{"formula": "MoW3", "sg": "Fm-3m", "xc": "PW91", "volume [Å^3/atom]": 16.1}
{"formula": "4H-CSi", "case": "+1.5% biaxial (0001) strain at constant perpendicular cell length", "xc": "GFN1-xTB (tight binding)", "ΔE vs. the undeformed cell [meV atom⁻¹]": 7.992, "average of the two in-plane principal stresses (tension taken as positive) [GPa]": 7.328}
{"formula": "AsB2Sb", "sg": "Pmm2", "xc": "SevenNet-0+D3(BJ) (machine-learned potential)", "ΔHf [eV atom⁻¹]": 0.14}
{"formula": "ordered In0.5Ga0.5S", "case": "nanosheet, uniaxial ε = -0.5% along the shortest lattice translation", "xc": "GLLB-SC", "calculated energy gap [eV]": 3.24}
{"formula": "CaO6PbTiZr", "sg": "F-43m", "xc": "DFT-PBE", "volume [Å^3/atom]": 13.2}
{"formula": "ordered Na3.5Li0.5B2O5", "sg": "P1", "case": "+1% equibiaxial strain in (001)", "xc": "DFT-PBEsol", "calculated direct gap Eg,dir [eV]": 3.617}
{"formula": "MoIrCoNi", "sg": "Pmmm", "xc": "r²SCAN+rVV10", "DOS within ~0.2 eV of EF [states/eV per atom]": 0.984, "Fermi velocity averaged over the Fermi surface [10⁵ m/s]": 2.587}
{"formula": "O2PbSn", "sg": "R3m", "xc": "PBE0@PBE", "calculated energy gap [eV]": 2.35}
{"formula": "Sr2HfTiO6", "sg": "I4/m", "case": "+1.5% biaxial strain in the (001) plane", "xc": "DFT-PBE", "out-of-plane strain normal to (001) [%]": -0.876}
{"formula": "hcp Tm", "xc": "DFT (LDA)", "largest local magnetic moment (spin contribution) [Bohr magnetons]": 1.177, "experimental value": "ordered moment = 7 μB (hexagonal, for Tm, neutron diffraction)"}
{"formula": "cubic double perovskite AlO6SbSr2", "case": "uniaxially strained by +1.5% along [110]", "xc": "PBE+D4", "calculated direct gap Eg,dir [eV]": 1.314}
{"formula": "C2SiTi", "sg": "P3m1", "xc": "DFT-PBE", "cell length a [angstrom]": 3.199, "c-axis lattice parameter [angstrom]": 15.98, "density ρ [g/cm^3]": 3.515, "mean distance to the closest neighbouring atom [angstrom]": 1.948}